r²SCAN+rVV10 with HSE06 band edges run on orthorhombic P(010)/orthorhombic CaB2O4(101) interface finished: valence band offset of the film with respect to the substrate = 3.77 eV, conduction band offset of the film with respect to the substrate = -3.06 eV
DFT (r2SCAN) run on Fe7GaAl4 (space group No. 8) (remark: the magnetic order is undecided) finished: net spin moment = 0.0 Bohr magnetons per atom
r²SCAN+rVV10 with HSE06 band edges run on monoclinic Ba3As14(010)/cubic In2O3(110) interface finished: valence band offset of the film with respect to the substrate = 2.20 eV, conduction band offset of the film with respect to the substrate = 1.36 eV
DFT (r2SCAN) run on CdSe(0001) contacted by PtGe finished: interfacial energy per unit area (γ_int) = 0.921 J/m2
r²SCAN+rVV10 run on α-W(110) deposited on rock-salt MgO(100), fit 2 finished: shortest interatomic distance across the interface = 2.32 Å, potential step due to the interface dipole = 2.13 eV
r²SCAN+rVV10 run on hexagonal Nd2O3(0001) deposited on hexagonal Si3N4(0001) finished: W_sep = 3.46 J/m2, shortest interatomic distance across the interface = 1.68 Å, potential step due to the interface dipole = -2.10 eV
DFT (r2SCAN) run on Hf2Ti3BN4 (space group No. 12), (010) surface finished: surface formation energy = 1.6 J/m2
r²SCAN+rVV10 run on RuAl(110) coating on Li2O(111) (remark: this method failed a lab check: a work of adhesion's change between two substrates) finished: W_sep = 0.780 J/m2, interfacial work of adhesion (bounded above by 2γ of the metal) = 0.775 J/m2, equilibrium wetting angle θeq = 135 deg
r²SCAN+rVV10 with HSE06 band edges run on hexagonal C(0001) on top of monoclinic Ta2O5(100) (remark: this method failed a lab check: a barrier's change between two metals on one substrate) finished: n-type barrier height = 0.385 eV, p-type barrier height = 4.30 eV
r²SCAN+rVV10 with HSE06 band edges run on Fm-3m CaS(100) on Cc Ga2Se3(010), fit 2 finished: valence band offset of the film with respect to the substrate = -0.665 eV, conduction band offset of the film with respect to the substrate = 0.674 eV
r²SCAN+rVV10 run on antifluorite Li2O(111) deposited on hexagonal Nd2O3(0001) finished: W_sep = 0.494 J/m2, shortest interatomic distance across the interface = 2.05 Å, potential step due to the interface dipole = -0.707 eV
r²SCAN+rVV10 run on TaN(10-11) [P-62m] deposited on tetragonal SnO(001) finished: shortest interatomic distance across the interface = 2.61 Å, potential step due to the interface dipole = 0.203 eV